First-principles data

* amorphous InGaZnO4 of low density (5.53 g/cm³), O atom (bonded to 3 In; 3.49 Å from the defect) at an O vacancy (charge 0; the missing O was bonded to 2 In and 2 Ga; nearest metals Ga at 1.7 Å, In at 1.8 Å, In at 2.4 Å, Ga at 2.5 Å and In at 3.3 Å): r2SCAN meta-GGA (remark: such values missed their lab check; a learned potential made the glass; the sign means little, as η is near 1) electric quadrupole coupling constant C_Q of the O-17 nucleus 4.86 MHz, asymmetry ηQ of the quadrupole coupling tensor 0.92